First-principles data

Formula	System	Functional	Remark	Result
Si- and Sn-codoped o-HfO$_2$ (Pca2₁), Si at 6.25% and Sn at 6.25% of the cation sublattice	fully relaxed, one Hf$_{28}$Si$_2$Sn$_2$O$_{64}$ SQS, uniform switching through the tetragonal P4_2/nmc structure	LDA	not checked against measurements; the polar phase is strongly distorted; the tetragonal structure is distorted	switching barrier 23.9 meV per formula unit; energy of the reversed state relative to the start, with the dopants left in place 5.8 meV per formula unit; spontaneous polarization (half the charge switched along c) 39.6 μC/cm²
Hf$_{0.5}$Zr$_{0.5}$O$_2$:Er (Pca2₁, 6.25% cation-site substitution, 1.56% of O sites vacant for charge balance)	ε = -2% (biaxial), (111) film, Hf$_{15}$Zr$_{15}$Er$_2$O$_{63}$ SQS supercell, uniform P reversal along the tetragonal-mediated path	r2SCAN+rVV10	not checked against measurements	switching barrier 44.2 meV per formula unit; energy of the reversed state relative to the start, with the dopants left in place 17.6 meV per formula unit; spontaneous polarization (half the charge switched along c) 52.2 μC/cm²; spontaneous polarization (normal to the film) 31.1 μC/cm²